| crystal | symmetry | system | functional | remark | result |
|---|---|---|---|---|---|
| Sc5Ag4In | No. 123 | - | DFT-r2SCAN | - | a 3.431 Å; unit-cell edge length c 17.37 Å; density 6.264 g/cc; nearest-neighbor distance averaged over all atoms 2.966 Å; shortest interatomic contact 2.946 Å |
| Hf3BSe3 | No. 11 | - | DFT-PBEsol | without LO-TO splitting | top zone-centre optical mode 591 1/cm |
| Gd3AlO6 | No. 36 | neutral Cu interstitial, 40-atom supercell, referenced to the pure elements | DFT-r2SCAN | doubtful: it includes the strain energy of another functional's geometry | E_form 4.83 eV |
| (0 0 1)-oriented Ni3In4 surface | No. 12 | 14.7 Å slab | DFT-HSE06 | - | WF 4.21 eV |
| MnFe2Pd4Ni5 | No. 99 | neutral Ni-on-Fe antisite (next to 4 Ni and 8 Pd), 48-atom supercell, referenced to the pure elements | DFT-r2SCAN | - | E_form 0.70 eV |
| (1 1 0)-oriented Ta5W4Cu surface | No. 123 | 4.5 Å slab | PET-MAD-S 1.6 (machine-learned potential) | - | surface energy 2.92 J m⁻² |
| SrLaNiO4 | No. 107 | - | DFT-PBEsol | - | density of states within about 0.4 eV of the Fermi energy 0.194 states/eV per atom; maximum local spin moment 0.000 Bohr magnetons |
| (0 0 1)-oriented CoNi2Al2 surface | No. 139 | 21.5 Å slab | HISS | - | WF 4.66 eV |